DFT results

GFN1-xTB (tight binding) run on SnGe7 (space group #121) (remark: doubtful: the cell and its end members may not have kept one structure) finished: enthalpy of mixing ΔH_mix with respect to pure I41/amd tin and I41/amd germanium = -115.4 meV per atom